bare Ir(111), Cr atom (in C4CrO4; bonded to 4 C, and to 3 Ir of the surface) of reacted Cr(CO)6 (split into C4CrO4 (on Ir) and 2 × CO (on Ir)), coverage 0.98 per nm² | r²SCAN on r²SCAN+rVV10 geometries (remark: other products may be lower) | Cr Bader charge (ground state) 1.15 e | atoms-in-molecules (AIM) charge on Cr with the core vacancy present and its charge counted 0.88 e | ΔN_Bader of the adsorbate (core-hole state minus ground state, overestimates charge transfer) 1.01
Ge (Fd-3m, no. 227), Ge knock-on, struck atom bonded to 4 Ge, 13.1 eV transferred, single event, 144 atoms per cell, 0 K, initial momentum along [-1 -0.48 0.9], 16° off the direction to a bonded atom, Ge lying 2.4 Å downrange at a lateral offset of 0.7 Å | r²SCAN molecular dynamics | ΔE_pot at 6.87 fs (relative to the pristine crystal) 1.25 eV | ΔE_pot at 8.87 fs (relative to the pristine crystal) 2.21 eV | ΔE_pot at 13.22 fs (relative to the pristine crystal) 4.99 eV | ΔE_pot at 18.67 fs (relative to the pristine crystal) 7.06 eV | ΔE_pot at 28.16 fs (relative to the pristine crystal) 3.87 eV | ΔE_pot at 40.74 fs (relative to the pristine crystal) 3.74 eV
Cu_5/NH-TiN(111) (full NH layer on the next N sites), without surface reaction | PBEsol (remark: the same calculation in r2SCAN+rVV10 missed its lab check; a lower flat form between the capping groups may have been missed; an idealized termination) | energy of the heaped or upright form less the flat-lying form -1.84 eV
monoclinic ZrO2, vacancy–nitrogen defect pair (V_{O}–N_{O}), charge 0, spin 1/2, on the O site with 4 Zr at a mean 2.21 Å and the O site with 3 Zr at a mean 2.09 Å, about C1 symmetry, nucleus: Zr with 7 O at 2.06 to 2.28 Å, 3.39 Å from the atom with the most spin | PBEsol on HSE06 geometries (remark: hardly checked against measurements for such a metal; much of the isotropic part may be the PAW potential's error; the isotropic part is numerically unsure by about 3 MHz; the orbital term is left out, and may be large; the isotropic part lacks core polarization) | ⁹¹Zr isotropic hyperfine coupling constant -8.98 MHz
freestanding (100)-oriented brookite (Pbca) TiO2 film 6 cation layers thick, orientation referred to a 9.2 Å × 5.4 Å × 5.1 Å cell, in-plane strain ε_xx = ε_yy = +2%, uncovered faces | HSE06 on r²SCAN+rVV10 geometries (remark: not checked against measurements; the k-mesh can miss a band edge) | electron affinity measured from the bulk E_C to the mean of the two surface vacuum levels 5.00 eV
reaction of SiCl4 with HI to form SiCl3I and HCl in the gas phase | ωB97X-D3(BJ) | entropy of activation at 298 K and 1 bar (singlet pathway, from separated reactants) -130.5 J/(mol K) | ZPE(TS) − ΣZPE(isolated reactants) for the singlet path -0.6 kJ/mol
SiHCl adsorbed on Si-terminated CoSi2(111) | rev-vdW-DF2 (remark: this method missed its lab check; some starts fell apart, so it may be short-lived) | formation energy (gas-phase references: SiH4, HCl, H2) -1.70 eV
2H-MoS2, tungsten–oxygen defect pair (W_{Mo}–O_{S}), 2H polytype, at the measured lattice, charge 0, Cs symmetry, atom: the defect's O, with 1 W and 2 Mo as neighbours | r2SCAN | highest local vibrational mode (LVM) frequency with only this atom allowed to move 531 1/cm | second-highest vibrational wavenumber from the single-atom partial Hessian (all other atoms frozen) 477 1/cm | single-atom vibrational frequency in the softest direction with all other atoms frozen 462 1/cm